DFT results

Compound  Space group  Case  Method  Remark  Specific surface energy [J/m2]
YIn2GaN4  Cm  (010) surface, 8.9 Å film  RPBE  doubtful: it includes the strain energy of another functional's geometry  0.94
(110) zinc-blende gallium(III) antimonide surface  F-43m, #216  12.8 Å film  DFT (LDA)  -  0.65
(11-20) ordered Ga₀.₂Al₀.₈P surface  R3m, #160  7.8 Å film  SCAN  doubtful: it includes the strain energy of another functional's geometry  1.02
(11-20) ZrSiC₂ surface  P3m1, #156  5.0 Å film  DFT-PBEsol  -  1.77
(110) Fe₂CoNi surface  P4/mmm, #123  8.2 Å film  revPBE  doubtful: it includes the strain energy of another functional's geometry  1.98
(11-20) CrNbC₂ surface  P-6m2, #187  8.7 Å film  DFT-r2SCAN  doubtful: it includes the strain energy of another functional's geometry  2.72
Ge4Si3C  P3m1  (11-20) surface, 5.7 Å film  PET-OMAD-S (machine-learned potential)  -  0.86
(010) FeNiB₂ surface  Amm2, #38  5.7 Å film  CHGNet 0.3.0 (machine-learned potential)  -  1.57
(11-20) Li₅In₄ surface  P-3m1, #164  4.7 Å film  DFT-PBEsol  -  0.62
(100) MnGaGe surface  P4/nmm, #129  5.9 Å film  SevenNet-l3i5 (machine-learned potential)  -  0.78
MgZnO2  Cm  (010) surface, 8.3 Å film  DFT-PBE  -  1.12
(100) VNbS₄ surface  Cmmm, #65  8.2 Å film  SevenNet-0 (machine-learned potential)  -  0.10
(110) Hf₂ZrCN₂ surface  I4mm, #107  4.5 Å film  DFT-r2SCAN  -  1.82
NaLaTe2  R-3m  (10-10) surface, 6.6 Å film  DFT-r2SCAN  -  0.58
(010) tantalum(V) oxide surface  Cmmm, #65  6.4 Å film  DFT-PBEsol  doubtful: it includes the strain energy of another functional's geometry  0.74
(010) CoNiSi₂ surface  Pmc2₁, #26  17.5 Å film  MACE-MPA-0 (machine-learned potential)  -  2.96